SevenNet-0+D3(BJ) (machine-learned potential) predicts that CuAgSbO3 in Pc has an atomic volume of 13 Å3/atom. PET-OMAD-S (machine-learned potential) gives SrMgPt4Sn2 in R-3m, No. 166 an atomic volume of 20 Å3/atom. DFT (PBEsol) gives TiMoTaO6 in P-31c (+3% uniaxial strain along [11-20]) an atomic volume of 11 Å3/atom. PET-OMat-S (machine-learned potential) gives Na2NiH4 in I4/mmm, No. 139 an atomic volume of 10 Å3/atom. DFT (PBEsol) predicts that Hf3ZrO2Te2 in P3m1, No. 156 has an atomic volume of 17 Å3/atom. r²SCAN+D3(BJ) gives PtSSe in R3m (R3m order with 12% unlike pairs) an atomic volume of 20 Å3/atom. DFT (PBEsol) predicts that MnNi2In3 in P4/mmm (at 3 GPa) has an atomic volume of 15 Å3/atom. LAK gives HfVSi in P4/nmm an atomic volume of 16 Å3/atom. r2SCAN meta-GGA gives SrGa2P2 in P63/mmc, No. 194 an atomic volume of 22 Å3/atom. SevenNet-l3i5 (machine-learned potential) predicts that YGe3 in Cmcm, No. 63 (+2% biaxial strain in the (100) plane) has an atomic volume of 21 Å3/atom. r2SCAN meta-GGA gives Ag2CdSnSe4 in Fmm2, No. 42 an atomic volume of 28 Å3/atom. DFT (PBEsol) predicts that Y2In2Ge2N in I4/mmm, No. 139 has an atomic volume of 21 Å3/atom. MACE-MPA-0 (machine-learned potential) gives SrPbSSe in R3m, No. 160 an atomic volume of 29 Å3/atom. r2SCAN meta-GGA gives Cs2CdSnTeSe3 in Cm, No. 8 an atomic volume of 36 Å3/atom. r2SCAN meta-GGA gives Y2NP in P4/nmm (at 2 GPa) an atomic volume of 20 Å3/atom. EAM (force field) gives Fe6PtPd in Fm-3m an atomic volume of 12 Å3/atom.